film of Si0.6Y0.4O1.1N0.47 on 4H-SiC by dielectric-dependent PBE0 (remark: a learned potential made the glass) → theoretical Eg of the dielectric 5.73 eV
film of MgTiO3 on GaN by dielectric-dependent PBE0 (remark: a learned potential made the glass) → theoretical Eg of the dielectric 5.24 eV
film of Hf0.8La0.2O1.9 on GaN by dielectric-dependent PBE0 (remark: a learned potential made the glass) → theoretical Eg of the dielectric 6.22 eV
film of Ta0.5Tb0.5O1.71N0.19 on 4H-SiC by dielectric-dependent PBE0 (remark: a learned potential made the glass; 4f levels left out) → theoretical Eg of the dielectric 5.19 eV
film of Al0.6La0.4O1.5 on 4H-SiC by dielectric-dependent PBE0 (remark: a learned potential made the glass) → theoretical Eg of the dielectric 6.32 eV
film of Be2Y2O5 on 4H-SiC by dielectric-dependent PBE0 (remark: a learned potential made the glass) → theoretical Eg of the dielectric 6.58 eV
amorphous Mg0.5Si0.5O0.91N0.39 on 4H-SiC by dielectric-dependent PBE0 (remark: a learned potential made the glass) → theoretical Eg of the dielectric 5.69 eV
amorphous La1O0.91N0.39 on 4H-SiC by dielectric-dependent PBE0 (remark: a learned potential made the glass) → theoretical Eg of the dielectric 2.80 eV
film of Er0.6Sr0.4O1.3 on GaN by dielectric-dependent PBE0 (remark: a learned potential made the glass; 4f levels left out) → theoretical Eg of the dielectric 5.26 eV
film of LaO1.09N0.27 on GaN by dielectric-dependent PBE0 (remark: a learned potential made the glass) → theoretical Eg of the dielectric 3.21 eV
film of Al2Sn2O7 on GaN by dielectric-dependent PBE0 (remark: a learned potential made the glass) → theoretical Eg of the dielectric 4.34 eV
film of Si0.7Mg0.3O1.7 on GaN by dielectric-dependent PBE0 (remark: a learned potential made the glass) → theoretical Eg of the dielectric 8.44 eV